Simulation summary

Si2Cl6 adsorbed on aminated monoclinic HfO2 (001) with surface densities of 3.8 bridging NH2 and 3.8 bridging OH per nm², not dissociated, surface concentration 0.95E14 cm-2; r2SCAN+rVV10 (remark: the surface is metastable, as it has a lower form); distortion energy of the surface on adsorption 1.23 eV; adsorbate contribution to the deformation energy 2.88 eV; interaction energy between the deformed adsorbate and the deformed surface -5.76 eV; nonlocal dispersion contribution to the adsorption energy -0.77 eV
α-quartz SiO2(10-10) with 7.6 vicinal silanols per nm² and adsorbed BCl3, not dissociated, surface concentration 0.76E14 cm-2; r2SCAN+rVV10; distortion energy of the surface on adsorption 0.65 eV; adsorbate contribution to the deformation energy 1.27 eV; interaction energy between the deformed adsorbate and the deformed surface -2.63 eV; nonlocal dispersion contribution to the adsorption energy -0.33 eV; change in vibrational zero-point energy (ZPE) due to adsorption 0.03 eV; maximum harmonic frequency of the adsorbate 900 cm⁻¹
O3 on GaAs(110) where each outermost Ga holds one OH and each outermost As holds one H, not dissociated, surface concentration 0.74E14 cm-2; r2SCAN+rVV10 (remark: the surface is metastable, as it has a lower form; at best metastable, as a reacted form is lower in r2SCAN+rVV10; a bond of the surface opens); distortion energy of the surface on adsorption 2.44 eV; adsorbate contribution to the deformation energy 1.67 eV; interaction energy between the deformed adsorbate and the deformed surface -6.03 eV; nonlocal dispersion contribution to the adsorption energy -0.19 eV; change in vibrational zero-point energy (ZPE) due to adsorption 0.03 eV; maximum harmonic frequency of the adsorbate 1000 cm⁻¹
CF2 at the OH-terminated Si(111) surface, one OH per topmost Si, not dissociated, surface concentration 0.87E14 cm-2; r2SCAN+rVV10 (remark: an idealized termination; at best metastable, as a reacted form is lower in r2SCAN+rVV10); distortion energy of the surface on adsorption 0.07 eV; adsorbate contribution to the deformation energy 0.00 eV; interaction energy between the deformed adsorbate and the deformed surface -0.53 eV; nonlocal dispersion contribution to the adsorption energy -0.13 eV; change in vibrational zero-point energy (ZPE) due to adsorption 0.05 eV; maximum harmonic frequency of the adsorbate 1232 cm⁻¹
MeOH adsorbed on bare monoclinic ZrO2(001), coverage 0.93 per nm², intact; r2SCAN+rVV10 (remark: the surface is metastable, as it has a lower form; at best metastable, as a reacted form is lower in r2SCAN+rVV10); distortion energy of the surface on adsorption 0.27 eV; adsorbate contribution to the deformation energy 0.10 eV; interaction energy between the deformed adsorbate and the deformed surface -2.07 eV; nonlocal dispersion contribution to the adsorption energy -0.23 eV; change in vibrational zero-point energy (ZPE) due to adsorption 0.06 eV; maximum harmonic frequency of the adsorbate 3179 cm⁻¹
ZrCl4 on GaN(0001) with 75% of the top-layer Ga atoms bonded to H, not dissociated, surface concentration 0.95E14 cm-2; r2SCAN+rVV10 (remark: the slab has an unscreened polarization field; a bond of the surface opens); distortion energy of the surface on adsorption 0.85 eV; adsorbate contribution to the deformation energy 0.85 eV; interaction energy between the deformed adsorbate and the deformed surface -3.88 eV; nonlocal dispersion contribution to the adsorption energy -0.54 eV; change in vibrational zero-point energy (ZPE) due to adsorption 0.02 eV; maximum harmonic frequency of the adsorbate 408 cm⁻¹
NO adsorbed on germanium (100)-(2×1) with one OH and one H on every dimer, the OH groups lined up on the same side of the row, not dissociated, surface concentration 0.78E14 cm-2; r2SCAN+rVV10 (remark: at best metastable, as a reacted form is lower in r2SCAN+rVV10); distortion energy of the surface on adsorption 0.01 eV; adsorbate contribution to the deformation energy 0.00 eV; interaction energy between the deformed adsorbate and the deformed surface -0.27 eV; nonlocal dispersion contribution to the adsorption energy -0.13 eV; change in vibrational zero-point energy (ZPE) due to adsorption 0.02 eV; maximum harmonic frequency of the adsorbate 1908 cm⁻¹
hydroxylated bixbyite In2O3(111) (3.4 bridging OH per nm²) with adsorbed NF3, not dissociated, surface concentration 0.56E14 cm-2; r2SCAN+rVV10 (remark: at best metastable, as a reacted form is lower in r2SCAN+rVV10); distortion energy of the surface on adsorption 0.01 eV; adsorbate contribution to the deformation energy 0.00 eV; interaction energy between the deformed adsorbate and the deformed surface -0.41 eV; nonlocal dispersion contribution to the adsorption energy -0.21 eV; change in vibrational zero-point energy (ZPE) due to adsorption 0.02 eV; maximum harmonic frequency of the adsorbate 1051 cm⁻¹
MoCl5 adsorbed on fluorinated anatase TiO2(101), with 5.2 terminal F and 5.2 bridging F per nm², not dissociated, surface concentration 0.86E14 cm-2; r2SCAN+rVV10 (remark: the gap nearly closes, so it's sensitive to the cell and method); distortion energy of the surface on adsorption 0.21 eV; adsorbate contribution to the deformation energy 0.32 eV; interaction energy between the deformed adsorbate and the deformed surface -1.13 eV; nonlocal dispersion contribution to the adsorption energy -0.43 eV; change in vibrational zero-point energy (ZPE) due to adsorption 0.02 eV; maximum harmonic frequency of the adsorbate 426 cm⁻¹
Sn(NMe2)4 adsorbed on θ-TaN(0001), with a full layer of NH in the places of the next N, not dissociated, surface concentration 1.12E14 cm-2; r2SCAN+rVV10 (remark: an idealized termination); distortion energy of the surface on adsorption 0.04 eV; adsorbate contribution to the deformation energy 0.18 eV; interaction energy between the deformed adsorbate and the deformed surface -1.07 eV; nonlocal dispersion contribution to the adsorption energy -0.84 eV
SiHMe3 adsorbed on fluorinated rutile SnO2(110), with 4.7 terminal F and 4.7 bridging F per nm², coverage 0.78 per nm², intact; r2SCAN+rVV10 (remark: at best metastable, as a reacted form is lower in r2SCAN+rVV10); distortion energy of the surface on adsorption 0.59 eV; adsorbate contribution to the deformation energy 0.16 eV; interaction energy between the deformed adsorbate and the deformed surface -1.28 eV; nonlocal dispersion contribution to the adsorption energy -0.35 eV